Computed values

| Compound | System | Functional | Remark | Result |
|---|---|---|---|---|
| amorphous phase of HfSiO4 | one He atom, at one cell's lowest site, centred 2.76 Å from the nearest atom of the undisturbed glass, closest contact He to O 2.76 Å, at rest | r2SCAN+rVV10 | a learned potential made the glass | net Bader charge of the helium atom -0.01 e; displacement of the most displaced atom of the amorphous host 0.02 Å; glass strain energy 0.00 eV |
| gas-phase dissociative electron attachment e⁻ + SiMe3(NC4H8) → SiMe2(NC4H8) + CH3⁻ | ligand: pyrrolidino | B2GP-PLYP-D3(BJ)//ωB97X-D3(BJ) | not checked against measurements | 0 K thermochemical limit for the reaction 3.82 eV |
| amorphous InGaZnO_x (In/Ga/Zn molar ratio 1/1/2) | O atom (bonded to 3 In and 1 Zn; 3.52 Å from the defect) at an O vacancy (charge +2; the missing O was bonded to 2 In and 2 Zn; nearest metals In at 2.0 Å, Zn at 2.4 Å, In at 2.5 Å, Zn at 3.2 Å and Zn at 3.3 Å) | r2SCAN meta-GGA | not checked against measurements; a learned potential made the glass; includes a lasting rearrangement of the glass; without the cell's charged background, about 0.2 eV higher per unit of positive charge; with the core hole its sign may differ | initial-state contribution to the O 1s binding energy shift from the average over O atoms in the defect-free film 0.55 eV; initial-state O 1s core-level shift (CLS) from the same atom's binding energy in the pristine structure 0.43 eV |
| bare Ru(0001) surface | reaction [C6H15O3Si]* + Hf(MeCp)2Me(OMe) → Me* + [C6H15O3Si]Hf(MeCp)2(OMe)* (Hf(MeCp)2Me(OMe) = methoxo(methyl)bis(methylcyclopentadienyl)hafnium) at a full inhibitor layer of trimethoxy(propyl)silane (bound by Si(nPr)(OMe)3 → SiC6H15O3* + ½ H2; 1.9 per nm²), 1.57 nm² cell, gas at 10 Pa | transition-state theory on rev-vdW-DF2//r2SCAN+rVV10 | not checked against measurements; with estimated vibrations | log10(k/s⁻¹) from the adsorbed state at 250 °C -9.4 |
| N2 adsorbed on the clean Rh(111) surface | coverage 1.01 per nm², intact | r2SCAN+rVV10 | this method missed its lab check | E_ads (negative for stable adsorption) -0.75 eV |
| zinc and hafnium co-doped GaN, hexagonal BN-like polymorph with planarity enforced, 16.7% and 16.7% of cation sites respectively | stress-free, one quasi-random Ga32Zn8Hf8N48 cell | HSE06 on r2SCAN+rVV10 geometries | this method missed its lab check | calculated bandgap (counting any defect levels) 2.25 eV |
| the third transition state in the aqueous cleavage of the Si-N bond of Si(OH)2F-NHSiH3 (a cluster model of silicon nitride) by OH⁻ | 3 further explicit waters, etchant at 1 mol/L, associative path; at this point: H transfer | ωB97M-V/SMD//B3LYP-D4 | - | Wiberg bond index of the Si–N bond to the leaving group 0.35; IAO atomic charge at the Si centre 1.87 e; net atomic charge of the leaving N from IAO population analysis -0.94 e |
| reaction AlCpI* → Al(Cp)* + I* on Al/Rh-terminated RhAl(110) | - | optB88-vdW//rev-vdW-DF2 | this method puts whole depositions too far uphill | reaction energy for separately adsorbed reactants and products -0.66 eV |
| amorphous In-Ga-Zn oxide (In:Ga:Zn = 4:2:3) | Ga atom (neighbours O at 1.81, 1.84, 1.85 and 1.93 Å; nearest metal Ga at 3.15 Å; 3.72 Å from the defect) at interstitial H (charge +1; as a hydroxyl; nearest metals Ga at 2.3 Å, Zn at 2.4 Å, Ga at 2.8 Å, In at 3.1 Å and Zn at 3.2 Å) | HSE06 ΔSCF on r2SCAN geometries | not checked against measurements; a learned potential made the glass; without the cell's charged background, about 0.2 eV higher per unit of positive charge | Ga 2p core-level shift (CLS) from the mean Ga binding energy in the pristine film 0.37 eV |
| α-cristobalite SiO2(101) with 4.9 single silanols per nm² | C atom (in C9H17N2O3Zr; bonded to H, 2 C and Zr; one of 5 alike) of the adsorbed product of the step O-Zr(C5H5)(NMe2)2* + O3 → O-Zr(C5H5)(NMe2)(NMeCH2-OOOH)* (earlier: ZrCp(NMe2)3 binds at O-H and loses NMe2 as HNMe2), coverage 0.61 per nm² | PBEsol ΔSCF on r2SCAN+rVV10 geometries | not checked against measurements; the product may have lower forms | core-level C 1s binding-energy shift (relative to C bonded to H, 2 C and Zr in gaseous ZrCp(NMe2)3) 0.61 eV |
| an O dangling bond (backed by two Al) near the interface of amorphous Al2O3 on monolayer WSe2 | 1.5 Å into the amorphous Al2O3 from interface 1, Fermi level at the VBM of monolayer WSe2, against H2 molecules | HISS | one site in one model; not checked against measurements | ΔEf (q = -1) from the H-terminated site 1.47 eV |
| clean (-111) facet of m-HfO2 | etch step *HfF + HF(g) → *HfF-F + H (on 1 O) (HF splitting its H-F bond; once the site has reacted with 1 HF), 1.31 nm² cell | ωB97M-V//r2SCAN+rVV10 | not checked against measurements | E_ads before reaction (negative = bound) -1.21 eV; reaction energy relative to the separated reactants -1.46 eV |
| rutile-structured TiO2 with Ti-site Si substitution (1 in 8 f.u.) | (001) film at +2% biaxial strain, space group C2, the ideal rutile cell's axes a ≤ b | PBEsol on r2SCAN+rVV10 geometries | this method missed its lab check | a-axis high-frequency permittivity ε∞ 6.33; relative permittivity at optical frequencies for E ∥ b 6.33; ε∞ along c 7.92 |
| H interstitial in amorphous In-Ga-Zn-O (In:Ga:Zn = 1:4:1) | 174-atom sample no. 8, Fermi level at the conduction band minimum, against ½H2 | HSE06 hybrid DFT | a learned potential made the glass; not checked against measurements | defect formation energy at the lowest-energy site, q = +1 -0.72 eV; ΔEf(q = -1) at the lowest-energy site, with q = -1 limited to the hydride 0.44 eV |
| gas-phase dissociative ionization e⁻ + ZrCp(NH2)2 → ZrCp(NH2)⁺ + NH2 + 2 e⁻ | - | r2SCAN-D4//ωB97X-D3(BJ) | not checked against measurements | 0 K thermochemical limit for the reaction 9.96 eV |
| SiBr2Cl adsorbed on Si-terminated NbSi2(10-12) | - | RPBE//rev-vdW-DF2 | the same calculation in rev-vdW-DF2 missed its lab check; some starts fell apart, so it may be short-lived | formation energy with HCl(g), SiH4(g), HBr(g) and H2(g) as reference species -2.19 eV |